Ta4Nb4CP7 (space group Imm2) by PBEsol => alloy formation enthalpy from the Pmm2 parent compounds TaNbP2 and TaNbC2 59.69 meV per atom
TiSi2O6(001) surface (space group C2/c), 5.0 Å film by PBEsol (remark: doubtful: it includes the strain energy of another functional's geometry) => surface energy 2.05 J m-2
ordered SnS1.5Se0.5 (space group R-3m), Sb atom occupying a Sn lattice site (next to 6 S), 6.25% Sb by r2SCAN => length of lattice vector a 7.519 Å, cell length c 18.02 Å
Li2CrO3 (space group Cc) by PBE => length of lattice vector a 5.181 Å, lattice parameter b 8.444 Å, cell length c 5.003 Å, density 3.764 g/cm3, average nearest-neighbour interatomic distance 1.954 Å, conventional unit cell angle β 113.3 degrees
Al4HfZrC5 (space group Cm), Sn atom occupying an Al lattice site (site 1 of 4), 1 in 12 by PBE => length of lattice vector a 5.821 Å, lattice parameter b 3.361 Å, cell length c 13.94 Å, avg. dopant–NN distance (4 neighbors) 2.153 Å, relative change in volume per atom 1.989 %
BaSrTi2O6 (space group R3m) by SevenNet-0+D3(BJ) (machine-learned potential) (remark: doubtful: the cell and its end members may not have kept one structure) => alloy formation enthalpy from the R3m parent compounds BaTiO3 and SrTiO3 9.521 meV per atom
CoPdNi(11-20) surface (space group P3m1), 3.9 Å film by PBE => net spin moment 1.04 μ_B/atom
Mo2CoS4(100) surface (space group C2/m), 11.3 Å film by PBEsol => average DOS within approximately ±0.2 eV of the Fermi level 0.608 states/eV per atom